Calculated properties

a parallel bilayer of MoSe2 midway between AbA BcB and AbA CaC stacking, under a vertical pressure of 8 GPa, sites lettered from the bottom, anions in capitals; rev-vdW-DF2 (remark: not checked against measurements; sensitive to the choice of valence shells); enthalpy relative to AbA BcB stacking: 67.49 meV per unit cell; vertical distance between the nearest atomic planes of adjacent layers: 2.744 Å
antipolar orthorhombic (Pbca) ZrO2 with Ge on 12.5% of the cation sites, with the dopants filling adjacent cation planes in turn, normal to the polar phase's c axis, stress-free, Zr28Ge4O64 cell; r2SCAN+rVV10; mean net Bader charge of Ge: 2.51 e; mean net Bader charge of Zr: 2.69 e; mean net Bader charge of O: -1.33 e
bare, unpassivated (110) RuAl, surface Al atom (bonded to 6 Ru and 3 Al, and to F of the adsorbate; level with the adsorbate-free surface's top heavy atom) beside reacted MoF6 (split into F5Mo (on Al and Ru) and F (on Al and Ru)), areal coverage of 1.00 per square nanometer; PBEsol ΔSCF on r2SCAN+rVV10 geometries (remark: its lab check passed, but had no case like this; other products may be lower); Al 2p3/2 CLS relative to the substrate component: 0.63 eV
zinc-blende GeSi, Al_Si, ordered structure, -1 charge state; HSE06 hybrid DFT; interatomic separation r(Al-Ge) for the 4 Ge atoms closest to Al: 2.44 Å; Al–Ge bond-stretching stiffness for each of the 4 Ge atoms closest to Al: 7.6 eV/Å²
amorphous InGaZnO4 cooled from the melt at 270 K/ps, Zn atom (bonded to 5 O; 3.88 Å from the defect) at interstitial H (charge -1; as H on metal; nearest metals Ga at 1.5 Å, Zn at 2.5 Å, In at 2.6 Å, Zn at 2.9 Å and In at 3.3 Å); LAK on r2SCAN geometries (remark: such values missed their lab check; a learned potential made the glass; usually not the lowest form at this charge); ⁶⁷Zn C_Q: 29.4 MHz
gas-phase dissociative ionization e⁻ + MoMe3 → MoMe2⁺ + CH3 + 2 e⁻; PBE0-D3(BJ)//ωB97X-D3(BJ) (remark: not checked against measurements); thermochemical threshold at 0 K: 9.85 eV
perovskite CaTiO3 with 4 La for Ca and 4 Al for Ti in 8 formula units, one quasi-random cell, stress-free, space group P1, pseudocubic axes a ≤ b ≤ c; DFT-LDA (remark: not checked against measurements; the perovskite cell's tilts and polarity may come from its cation order); average M–X–M angle between connected octahedra: 161.3 deg; maximum lattice angle deviation from 90°: 0.2 deg
diamond cubic Si (Fd-3m), interstitial Zr, in its lowest form at each charge; HSE06 hybrid DFT (remark: the spin is unsure); thermodynamic transition level ε(+2/+1) relative to the valence band maximum at a hydrostatic volumetric strain of -1.5%: 0.247 eV; thermodynamic transition level ε(+2/+1) relative to the valence band maximum at a hydrostatic volumetric strain of +1.5%: 0.287 eV; defect level (+2/+1) above E_v with -2% biaxial strain in the (001) plane, in the energetically preferred orientation: 0.161 eV; defect level (+2/+1) above E_v with +2% biaxial strain in the (001) plane, in the energetically preferred orientation: 0.151 eV; CTL (+2/+1) from the valence band edge at -1% strain, [110] uniaxial loading, most favourable orientation: 0.191 eV; CTL (+2/+1) from the valence band edge at +1% strain, [110] uniaxial loading, most favourable orientation: 0.242 eV
tetragonal dimolybdenum nitride (#141), suspended (001)-oriented film, 0.4 nm in thickness,, 6 atomic layers, 300 K, current along the less conductive in-plane <100> axis; PBEsol on rescaled r2SCAN geometries (remark: not checked against measurements); width-normalized ballistic conductance: 1.98 G₀/nm; conductance per unit cross-section in the ballistic limit: 0.390 ×10¹⁵ S/m²; ballistic conductance per area normalized to the bulk value: 0.409; electrical conductivity normalized to the bulk value for the same constant relaxation time: 0.240
gaseous Sn(NMe2)4⁻, doublet, anion of: tetrakis(dimethylamido)tin (TDMASn); ωB97X-D3(BJ); center-to-ligand d_min(Sn–N): 2.069 Å; longest Sn(center)–N(ligand) distance: 2.199 Å; smallest ∠(N–Sn–N): 91 deg; maximum bond angle θ(N-Sn-N): 166 deg
hexagonal tungsten nickel phosphide WNiP (#189), r2SCAN lattice parameters and atomic positions; GGA-PBEsol; ⟨v_F⟩: 2.60 ×10⁵ m/s
the gas-phase reaction Fe(cod)(CO)3 → Fe(cod)(CO)2 + CO, cod: 1,5-cyclooctadiene; a collision-limit estimate on r2SCAN-D4//PBE0-D3(BJ) (remark: not checked against measurements); log10 of an upper bound on the high-pressure rate constant in s⁻¹ at 200 °C: 0.5; log10 of an upper bound on the high-pressure rate constant in s⁻¹ at 300 °C: 3.7; log10 of an upper bound on the high-pressure rate constant in s⁻¹ at 400 °C: 6.0
m-ZrO2 (-111) slab in vacuum (P21/c, 5 cation layers), with 3 adsorbed NH3 per face in a 44 Å² surface unit cell; PBEsol on r2SCAN+rVV10 geometries (remark: not checked against measurements); E_surf (mean of both faces, relative to the crystal and free NH3 at 0 K): 0.17 J m-2; total energy referenced to the bulk monoclinic (P21/c) crystal and isolated NH3 molecules at T = 0 K: 48.0 meV per cation; average adsorption energy E_ads per NH3 molecule, referenced to the clean slab (negative if favourable): -0.839 eV
Al(CH3)2(a) + RhCl(CO)2(a) → Al(CH3)2Cl(a) + Rh(CO)2(a) on a Rh(211) surface; harmonic transition-state theory on RPBE//rev-vdW-DF2 (remark: the barrier may be far too high, as the path may not begin at the reactant's lowest pose; only an estimate, as no saddle converged; further bonds break past the saddle); log10 of the forward reaction rate per site in s⁻¹ at unit coverages and 200 °C: 0.5; log10 of the forward reaction rate per site in s⁻¹ at unit coverages and 300 °C: 2.8; log10 of the forward reaction rate per site in s⁻¹ at unit coverages and 400 °C: 4.5; log10 of the reverse reaction rate per site in s⁻¹ at unit coverages and 300 °C: -1.8
reaction AlH(dmap)* → AlH* + dmap* on Al-terminated θ-CuAl2(001), dmap: 1-dimethylamino-2-propoxide; harmonic transition-state theory on r2SCAN+rVV10//rev-vdW-DF2 (remark: the same calculation in rev-vdW-DF2 missed its lab check on barriers; DFT didn't follow the whole path); log10(k_1/s⁻¹), forward step, T = 200 °C: -2.7; log10(k_1/s⁻¹), forward step, T = 300 °C: 0.0; log10(k_1/s⁻¹), forward step, T = 400 °C: 1.9; log10 of the reverse reaction rate per site in s⁻¹ at unit coverages and 300 °C: 0.7
cubic wolfram (#229), Pd_W; PBEsol + defect scattering theory; specific residual resistivity (dilute limit): 8.72 μΩ cm per at.%
a-Al2O3/a-InGaZnO4 stack, In atom (bonded to 5 O at 2.12 to 2.35 Å and 1 N at 2.26 Å; bonded to the added N; 1.0 Å into the amorphous InGaZnO4 from the interface) at an O vacancy with added NH (charge +2; 1.4 Å into the amorphous InGaZnO4 from the interface) in a stack; HSE06 ΔSCF (remark: atoms' shifts narrowly missed their lab check; one small model of the interface; includes a wider rearrangement of the stack; the passivant doesn't stay bonded at the defect); core-level shift (CLS) of In 3d from its mean binding energy inside the pristine (defect-free) amorphous InGaZnO4: 0.15 eV
aqueous cleavage of the Si-O bond of Si(CH3)3-OSiH3 (a cluster model of a low-k organosilicate) by water (helped by F⁻), 3 extra explicit H2O, [etchant] = 1 M, direct route, no adduct; B3LYP-D4/C-PCM (remark: this method missed its lab check); ΔG at 25 °C from the lower to the upper of the two points defining the ωB97M-V barrier: 125.2 kJ mol⁻¹
dissociation of adsorbed CHCHCC into CHCCC* and H* on Al-terminated Al3Ta(110); r2SCAN+rVV10//rev-vdW-DF2 (remark: the same calculation in rev-vdW-DF2 missed its lab check; the surface itself rearranges); forward activation barrier from the adsorbed reactant: 2.11 eV
orthorhombic La-Zn-Pb compound La2Zn5Pb (#63), DFT-r2SCAN optimised structure, a_0 < c_0 < b_0; HSE06 hybrid DFT; ρλ along the a axis at constant λ: 17.1 ×10⁻¹⁶ Ω m²; ρλ along the b axis at constant λ: 54.8 ×10⁻¹⁶ Ω m²; (ρ₀λ)_c, constant mean free path: 29.1 ×10⁻¹⁶ Ω m²; resistivity × mean free path (constant MFP, based on direction-averaged conductivity): 27.0 ×10⁻¹⁶ Ω m²
HfO2/SiO2 on Si(001), Si atom (bonded to 1 O at 1.64 Å and 3 Si at 2.43 to 2.56 Å; 1.5 Å from the defect's centre; 0.1 Å into the Si from the Si/SiO2 interface at the channel's lower face) at an O vacancy (charge 0; 1.3 Å into the amorphous SiO2 from the Si/SiO2 interface at the channel's lower face) in a stack; HSE06 ΔSCF (remark: atoms' shifts narrowly missed their lab check; one small model of the interface; the frozen core made Si's shifts 12% too large in test molecules); ΔE_B(Si 2p) relative to the same atom in the defect-free system: -0.55 eV
bare Ru(0001) slab, reaction Ru(EtCp)2 → C14H17Ru* + H* (by C-H scission; Ru(EtCp)2 = bis(ethylcyclopentadienyl)ruthenium) at a full inhibitor layer of pivalic acid (bound by tBuCOOH → C5H9O2* + ½ H2; 3.8 per nm²), less one molecule per cell,, 1.57 nm² surface unit cell, gas-phase pressure of 10 Pa; transition-state theory on r2SCAN+rVV10 (remark: not checked against measurements; a higher saddle may lie on the way; an unconfirmed saddle; the inhibitors move aside, over an unknown barrier; with estimated vibrations); Arrhenius activation energy of the reaction from the adsorbed state at 250 °C: 0.50 eV; log10(ν / s⁻¹) of the reaction out of the adsorbed state at 250 °C: 12.8; log10[k(250 °C)/s⁻¹] for the adsorbed precursor state reacting: 8.0; log10 of the back-reaction rate constant in s⁻¹ at 250 °C: 5.7; decadic logarithm of the reaction probability per incident molecule at 250 °C: -5.0
wurtzite GaN with Ca on 8.33% of the cation sites and Si on 8.33% of the cation sites, (0001) film at +2% biaxial strain, one quasi-random Ga40Ca4Si4N48 cell; GGA-PBEsol (remark: not checked against measurements); lattice parameter a: 3.270 Å; c lattice parameter: 5.155 Å
the gas-phase dissociation InF3(SMe2) → InF3 + Me2S; r2SCAN-D4//ωB97X-D3(BJ) (remark: not checked against measurements); 0 K bond dissociation energy: 1.36 eV
β-trisilicon tetranitride, Be_Si; HSE06 hybrid DFT; emission linewidth at room temperature for electron capture by the -1 charge state: 0.70 eV
RuH2 + Cl⁺ + 2e⁻ channel in the electron ionization of gas-phase RuH2Cl; ωB97M-V//ωB97X-D3(BJ) (remark: not checked against measurements; a species has a lower, rearranged form); thermochemical threshold at 0 K: 16.39 eV
3C-carborundum, Ga_C; r2SCAN meta-GGA (remark: this charge state isn't settled); distance between Ga and its nearest neighbor Si in the +3 charge state: 2.24 Å; displacement of Ga from the lattice site in charge state +3: 0.10 Å; distance between Ga and its nearest neighbor Si in the +2 charge state: 2.24 Å; displacement of Ga from the lattice site in charge state +2: 0.00 Å; distance between Ga and its nearest neighbor Si in the +1 charge state: 2.18 Å; displacement of Ga from the lattice site in charge state +1: 0.05 Å
non-crystalline Al2O3 with 7.2 surface OH groups per square nanometer, Mo(CO)6 adsorbed on a full inhibitor layer of 1,2,4-triazole (bound by triazole + OH* → C2H2N3* + H2O; 2.7 per nm²), less one molecule per cell,, 1.11 nm² surface unit cell, gas-phase pressure of 10 Pa; transition-state theory on HSE06-D3(BJ)//r2SCAN+rVV10 (remark: not checked against measurements; one patch of a glass that a learned potential made; the slab has a lower form; with estimated vibrations); log₁₀ of the equilibrium fractional surface coverage of the undissociated molecule at 250 °C, reactions excluded: -6.9
non-crystalline SiO2 with 4.1 surface OH groups per square nanometer, reaction O-H* + HfCp(NMe2)3 → O-Hf(C5H5)(NMe2)2* + HNMe2 (HfCp(NMe2)3 = (cyclopentadienyl)tris(dimethylamido)hafnium) at a full inhibitor layer of butyl(dimethylamino)dimethylsilane (bound by SiMe2(nBu)(NMe2) + H* → SiC6H15* + C2H7N; 2.1 per nm²), lateral cell area: 1.45 nm²; r2SCAN+rVV10 (remark: not checked against measurements; a spectator ligand has slipped on or left its metal; one patch of a glass that a learned potential made; the slab has a lower form); reaction energy to the adsorbed products, relative to the separated reactants: -0.08 eV
polar orthorhombic (Pca21) ZrO2 with Y on 3.12% of the cation sites and V on 3.12% of the cation sites, stress-free, one quasi-random Zr30YVO64 cell, single domain, axis 1 the long one and 3 along the polarization as counted from fluorite; HSE06 hybrid DFT (remark: not checked against measurements); elastic constant C44: 81 GPa; elastic constant C55: 63 GPa; elastic constant C66: 103 GPa
gas-phase dissociation SiMe3(nBu) → SiMe3 + nBu; ωB97M-V//ωB97X-D3(BJ) (remark: not checked against measurements); 0 K bond dissociation energy: 3.89 eV
HfO2(-111) (monoclinic, clean surface), B atom (in B2H6; bonded to 3 H, and to O of the surface) of reacted B2H6 (rearranged), areal coverage of 0.76 per square nanometer; HSE06 ΔSCF on r2SCAN+rVV10 geometries (remark: its lab check passed, but had no case like this; other products may be lower); B 1s core ionization energy (relative to the vacuum level of the surface with no adsorbate, calibrated using one experimental peak): 195.64 eV